Computed values

r²SCAN+U predicts that cubic rubidium chromium fluoride (Rb2CrF6) [Fm-3m] has a single-axis rms displacement u_rms (Rb, 298 K) of 0.158 Å, a single-axis rms displacement u_rms (Cr, 298 K) of 0.137 Å and a single-axis rms displacement u_rms (F, 298 K) of 0.174 Å.
r²SCAN+rVV10 gives hexagonal LaCl3 [P63/m] a single-axis rms displacement u_rms (La, 298 K) of 0.096 Å and a single-axis rms displacement u_rms (Cl, 298 K) of 0.110 Å.
r2SCAN predicts that monoclinic Na3Mg2P5O16 [P2/c] has a single-axis rms displacement u_rms (Na, 298 K) of 0.128 Å, a single-axis rms displacement u_rms (Mg, 298 K) of 0.084 Å, a single-axis rms displacement u_rms (P, 298 K) of 0.078 Å and a single-axis rms displacement u_rms (O, 298 K) of 0.104 Å.
r2SCAN predicts that monoclinic strontium copper sulfide (Sr2Cu2S3) [C2/m] has a single-axis rms displacement u_rms (Sr, 298 K) of 0.100 Å, a single-axis rms displacement u_rms (Cu, 298 K) of 0.126 Å and a single-axis rms displacement u_rms (S, 298 K) of 0.101 Å.
r2SCAN gives monoclinic CaVOS2 [C2/m] a single-axis rms displacement u_rms (Ca, 298 K) of 0.094 Å, a single-axis rms displacement u_rms (V, 298 K) of 0.104 Å, a single-axis rms displacement u_rms (O, 298 K) of 0.085 Å and a single-axis rms displacement u_rms (S, 298 K) of 0.087 Å.
r2SCAN gives orthorhombic YbB2O4 [Pbcn] a single-axis rms displacement u_rms (Yb, 298 K) of 0.090 Å, a single-axis rms displacement u_rms (B, 298 K) of 0.089 Å and a single-axis rms displacement u_rms (O, 298 K) of 0.107 Å.
r2SCAN gives trigonal barium zinc tin fluoride (BaZnSnF6) [P3] a single-axis rms displacement u_rms (Ba, 298 K) of 0.113 Å, a single-axis rms displacement u_rms (Zn, 298 K) of 0.110 Å, a single-axis rms displacement u_rms (Sn, 298 K) of 0.119 Å and a single-axis rms displacement u_rms (F, 298 K) of 0.148 Å.
r²SCAN+U gives Sr5Mn5O13 [P4/m] a single-axis rms displacement u_rms (Sr, 298 K) of 0.076 Å, a single-axis rms displacement u_rms (Mn, 298 K) of 0.057 Å and a single-axis rms displacement u_rms (O, 298 K) of 0.084 Å.
r2SCAN gives orthorhombic Mg2GeSiN4 [Pmn21] a single-axis rms displacement u_rms (Mg, 298 K) of 0.068 Å, a single-axis rms displacement u_rms (Ge, 298 K) of 0.054 Å, a single-axis rms displacement u_rms (Si, 298 K) of 0.054 Å and a single-axis rms displacement u_rms (N, 298 K) of 0.063 Å.
r2SCAN gives monoclinic Bi2P4O13 [C2/c] a single-axis rms displacement u_rms (Bi, 298 K) of 0.086 Å, a single-axis rms displacement u_rms (P, 298 K) of 0.081 Å and a single-axis rms displacement u_rms (O, 298 K) of 0.112 Å.
r2SCAN predicts that cubic potassium silicide (KSi) [P-43n] has a single-axis rms displacement u_rms (K, 298 K) of 0.169 Å and a single-axis rms displacement u_rms (Si, 298 K) of 0.143 Å.
r2SCAN predicts that orthorhombic Ba2GeS3F2 [Pnma] has a single-axis rms displacement u_rms (Ba, 298 K) of 0.096 Å, a single-axis rms displacement u_rms (Ge, 298 K) of 0.094 Å, a single-axis rms displacement u_rms (S, 298 K) of 0.109 Å and a single-axis rms displacement u_rms (F, 298 K) of 0.113 Å.
r2SCAN gives Ca5Ge3H [I4/mcm] a single-axis rms displacement u_rms (Ca, 298 K) of 0.113 Å, a single-axis rms displacement u_rms (Ge, 298 K) of 0.098 Å and a single-axis rms displacement u_rms (H, 298 K) of 0.160 Å.
r²SCAN+U predicts that monoclinic lithium manganese fluoride (LiMnF4) [P21/c] has a single-axis rms displacement u_rms (Li, 298 K) of 0.135 Å, a single-axis rms displacement u_rms (Mn, 298 K) of 0.081 Å and a single-axis rms displacement u_rms (F, 298 K) of 0.110 Å.
r²SCAN+rVV10 predicts that Bi6SnSe10 [R-3m] has a single-axis rms displacement u_rms (Bi, 298 K) of 0.113 Å, a single-axis rms displacement u_rms (Sn, 298 K) of 0.121 Å and a single-axis rms displacement u_rms (Se, 298 K) of 0.105 Å.
r2SCAN gives tetragonal calcium palladium arsenide (CaPd2As2) [I4/mmm] a single-axis rms displacement u_rms (Ca, 298 K) of 0.110 Å, a single-axis rms displacement u_rms (Pd, 298 K) of 0.127 Å and a single-axis rms displacement u_rms (As, 298 K) of 0.104 Å.
r2SCAN gives tetragonal LaCuOS [P4/nmm] a single-axis rms displacement u_rms (La, 298 K) of 0.074 Å, a single-axis rms displacement u_rms (Cu, 298 K) of 0.143 Å, a single-axis rms displacement u_rms (O, 298 K) of 0.082 Å and a single-axis rms displacement u_rms (S, 298 K) of 0.096 Å.
r2SCAN gives NaP2 [C2/m] a single-axis rms displacement u_rms (Na, 298 K) of 0.162 Å and a single-axis rms displacement u_rms (P, 298 K) of 0.114 Å.
r2SCAN gives Pd2Ga2Al [P-3m1] a single-axis rms displacement u_rms (Pd, 298 K) of 0.078 Å, a single-axis rms displacement u_rms (Ga, 298 K) of 0.089 Å and a single-axis rms displacement u_rms (Al, 298 K) of 0.094 Å.
r2SCAN predicts that Ba2Lu2O5 [Ima2] has a single-axis rms displacement u_rms (Ba, 298 K) of 0.089 Å, a single-axis rms displacement u_rms (Lu, 298 K) of 0.073 Å and a single-axis rms displacement u_rms (O, 298 K) of 0.102 Å.
r²SCAN+U gives orthorhombic erbium iron oxide (ErFeO3) [Pnma] a single-axis rms displacement u_rms (Er, 298 K) of 0.067 Å, a single-axis rms displacement u_rms (Fe, 298 K) of 0.062 Å and a single-axis rms displacement u_rms (O, 298 K) of 0.075 Å.
r2SCAN predicts that monoclinic Ti2O(PO4)2 [C2/m] has a single-axis rms displacement u_rms (Ti, 298 K) of 0.065 Å, a single-axis rms displacement u_rms (P, 298 K) of 0.062 Å and a single-axis rms displacement u_rms (O, 298 K) of 0.088 Å.
r2SCAN predicts that orthorhombic yttrium copper silicide (Y3Cu4Si4) [Immm] has a single-axis rms displacement u_rms (Y, 298 K) of 0.069 Å, a single-axis rms displacement u_rms (Cu, 298 K) of 0.092 Å and a single-axis rms displacement u_rms (Si, 298 K) of 0.074 Å.
r2SCAN predicts that tetragonal hafnium titanium palladium antimonide (HfTi2Pd4Sb4) [I-42m] has a single-axis rms displacement u_rms (Hf, 298 K) of 0.070 Å, a single-axis rms displacement u_rms (Ti, 298 K) of 0.077 Å, a single-axis rms displacement u_rms (Pd, 298 K) of 0.079 Å and a single-axis rms displacement u_rms (Sb, 298 K) of 0.078 Å.
r2SCAN gives Bi2MoO6 [Pca21] a single-axis rms displacement u_rms (Bi, 298 K) of 0.086 Å, a single-axis rms displacement u_rms (Mo, 298 K) of 0.069 Å and a single-axis rms displacement u_rms (O, 298 K) of 0.102 Å.
r2SCAN predicts that monoclinic thallium chromium oxide (Tl2CrO4) [C2/m] has a single-axis rms displacement u_rms (Tl, 298 K) of 0.188 Å, a single-axis rms displacement u_rms (Cr, 298 K) of 0.151 Å and a single-axis rms displacement u_rms (O, 298 K) of 0.190 Å.
r2SCAN predicts that hexagonal yttrium tantalum oxide (YTa7O19) [P-6c2] has a single-axis rms displacement u_rms (Y, 298 K) of 0.081 Å, a single-axis rms displacement u_rms (Ta, 298 K) of 0.063 Å and a single-axis rms displacement u_rms (O, 298 K) of 0.083 Å.
r²SCAN+rVV10 predicts that rhombohedral cesium neodymium sulfide (CsNdS2) [R-3m] has a single-axis rms displacement u_rms (Cs, 298 K) of 0.131 Å, a single-axis rms displacement u_rms (Nd, 298 K) of 0.090 Å and a single-axis rms displacement u_rms (S, 298 K) of 0.098 Å.
r2SCAN predicts that monoclinic iron selenide (Fe2Se3) [C2/m] has a single-axis rms displacement u_rms (Fe, 298 K) of 0.123 Å and a single-axis rms displacement u_rms (Se, 298 K) of 0.103 Å.
r2SCAN gives CaY2Ge4O12 [Cmme] a single-axis rms displacement u_rms (Ca, 298 K) of 0.096 Å, a single-axis rms displacement u_rms (Y, 298 K) of 0.076 Å, a single-axis rms displacement u_rms (Ge, 298 K) of 0.068 Å and a single-axis rms displacement u_rms (O, 298 K) of 0.088 Å.
r2SCAN predicts that HfSnO4 [Cmmm] has a single-axis rms displacement u_rms (Hf, 298 K) of 0.058 Å, a single-axis rms displacement u_rms (Sn, 298 K) of 0.054 Å and a single-axis rms displacement u_rms (O, 298 K) of 0.073 Å.
r2SCAN predicts that triclinic CsRe(H3PO4)(HPO4)2 [P-1] has a single-axis rms displacement u_rms (Cs, 298 K) of 0.183 Å, a single-axis rms displacement u_rms (Re, 298 K) of 0.105 Å, a single-axis rms displacement u_rms (H, 298 K) of 0.188 Å, a single-axis rms displacement u_rms (P, 298 K) of 0.123 Å and a single-axis rms displacement u_rms (O, 298 K) of 0.150 Å.